amorphous InGaZnO4 quenched at 3 K/ps, In atom (bonded to 6 O at 2.09 to 2.52 Å), defect-free quenched configuration #4 by r2SCAN with semicore states (remark: such values missed their lab check, which had only other elements; a learned potential made the glass) → quadrupole coupling constant C_Q of ¹¹⁵In -279 MHz